Simulation summary

Formula; Symmetry; Case; Method; Remark; Result
cubic Y2O3; -; N dopant on an O site paired with a N dopant on an O site, charge +1, C2 symmetry, local vibrational mode: the only one, mainly a stretch of N-N; r2SCAN; -; "fractional contribution of one of the defect's two nitrogen atoms to the kinetic energy of the mode 0.50; fraction of the mode's kinetic energy on the other of the two defect N atoms 0.50; angle of the mode eigenvector to a ⟨110⟩ axis at one of the defect's two nitrogen atoms 8 deg"
InP; -; interstitial H atom paired with a P-on-In antisite defect, charge +1, C3v symmetry, local vibrational mode: the 8th highest of 9 found about its light atoms, in a phonon gap; r2SCAN; further local modes may be missing; "squared amplitude of the normalized mass-weighted eigenvector on a nearby In atom (3rd largest value among 3 such atoms) 0.05; angle of the mode eigenvector to a ⟨111⟩ axis at the defect's phosphorus atom 1 deg"
4H-SiC; P63mc, no. 186; interstitial O atom paired with a Sc dopant on a Si site, 4H polytype, charge -1, Cs symmetry, local vibrational mode: the 2nd highest of 3, mostly of atoms other than the defect's O; r2SCAN; may lie within the host's longitudinal optical band; "kinetic energy fraction of the mode localized on a C neighbor at 1.41 Å from the defect O 0.71; fractional contribution of a nearby silicon atom to the kinetic energy of the mode (greater of 2 such contributions) 0.10; mode kinetic energy fraction on the smaller contributor of 2 nearby Si atoms 0.09"
GaN; -; N-on-Ga antisite defect, charge +3, Cs symmetry, local vibrational mode: the 4th highest of 6, mostly of atoms other than the defect's N, in a phonon gap; r2SCAN; -; "fractional contribution to the kinetic energy of the mode from one nitrogen atom located 1.31 Å from the defect nitrogen 0.35; mode localization by kinetic energy fraction on the more strongly participating of 2 N neighbors 1.40 Å from the defect's N 0.29; fractional contribution to the mode kinetic energy from the lesser contributor of 2 nitrogen atoms 1.40 Å from the defect's nitrogen 0.29"
zinc-blende GaAs; F-43m; Be on Ga's site next to a vacancy of As, charge 0, Cs symmetry, local vibrational mode: the highest of 3; r2SCAN; -; "fraction of the mode's kinetic energy localized on the defect's Be atom 0.93; kinetic energy distribution (KED) fraction for the more strongly contributing of 2 As atoms located 2.21 Å from the defect Be 0.03; proportion of the vibrational mode's kinetic energy carried by an As neighbour 2.21 Å away from the Be of the defect (lesser share of 2 such neighbours) 0.03; angle of the mode eigenvector to a ⟨110⟩ axis at the defect's beryllium atom 1 deg"
hexagonal GeO2; -; Si dopant on a Ge site paired with an Al dopant on a Ge site, charge -1, C1 symmetry, local vibrational mode: the highest of 11, mainly a stretch of O-Si; r2SCAN; -; "fractional contribution to the kinetic energy of the mode from one oxygen atom located 1.59 Å from the defect silicon 0.65; fraction of the mode's kinetic energy localized on the defect's Si atom 0.28; inclination to the c axis of the motion of the silicon atom in the defect 37 deg"
zinc-blende AlAs; F-43m; C on As's site next to Si on Al's site, charge 0, C3v symmetry, local vibrational mode: the 4th highest of 5 found about its light atoms, 2-fold degenerate, in a phonon gap; r2SCAN; further local modes may be missing; "proportion of the vibrational mode's kinetic energy carried by an Al neighbour 2.09 Å away from the C of the defect (greatest share of 3 such neighbours) 0.16; mode kinetic energy fraction on Al at 2.09 Å from the defect C atom (2nd highest value among 3 such neighbors) 0.16; mode kinetic energy fraction on Al at 2.09 Å from the defect C atom (3rd highest value among 3 such neighbors) 0.16; fraction of the mode's kinetic energy localized on the defect's C atom 0.09; fraction of the mode's kinetic energy localized on the defect's Si atom 0.06; fractional contribution of a nearby arsenic atom to the kinetic energy of the mode (greater of 2 such contributions) 0.03"
Ge; -; N substitutional paired with a C substitutional, at the measured lattice, charge -1, C3v symmetry, local vibrational mode: the 3rd highest of 3, shared by the defect's N and C; r2SCAN; the cell may be too small; "fraction of the mode's kinetic energy on a Ge atom 1.95 Å from the defect's N atom (2nd largest fraction among 3 such atoms) 0.02; mode KE fraction on one Ge at 1.95 Å from defect N (3rd highest of 3 values) 0.02; angle of the mode eigenvector to a ⟨111⟩ axis at the defect's carbon atom 0 deg"
zinc-blende ZnS; -; P dopant on a S site, charge +3, C1 symmetry, local vibrational mode: the 4th highest of 4 found about its light atoms, mostly of atoms other than the defect's P, in a phonon gap; r2SCAN; "the defect has a further local mode, which wasn't calculated; the cell may be too small"; "fractional contribution to the kinetic energy of the mode from one sulfur atom located 2.19 Å from the defect phosphorus 0.43; fractional contribution to the kinetic energy of the mode from one sulfur atom located 2.17 Å from the defect phosphorus 0.31; fractional contribution of a nearby zinc atom to the kinetic energy of the mode (greater of 2 such contributions) 0.10; mode kinetic energy fraction on the smaller contributor of 2 nearby Zn atoms 0.02"
ZnSe; -; Li dopant on a Zn site paired with an Al dopant on a Zn site, charge 0, Cs symmetry, local vibrational mode: the 3rd highest of 6, shared by the defect's Al and Li; r2SCAN; -; "fraction of the mode's kinetic energy localized on the defect's Al atom 0.64; fraction of the mode's kinetic energy localized on the defect's Li atom 0.23; kinetic energy fraction of the mode localized on a Se neighbor at 2.37 Å from the defect Al 0.08; angle of the mode eigenvector to a ⟨111⟩ axis at the defect's aluminum atom 1 deg"
AlN; -; interstitial H atom paired with a Li dopant on an Al site, charge +1, Cs symmetry, local vibrational mode: the only one, mainly a stretch of N-H; r2SCAN; the ground state's spin is unsure; "fraction of the mode's kinetic energy localized on the defect's H atom 0.94; fractional contribution to the kinetic energy of the mode from one nitrogen atom located 1.02 Å from the defect hydrogen 0.06; inclination to the c axis of the motion of the hydrogen atom in the defect 6 deg"